Calculated properties

| Crystal | Symmetry | Functional | E_f [eV/atom] |
|---|---|---|---|
| Ba5Fe3W2O15 | C2/m | r2SCAN+U | -2.6 |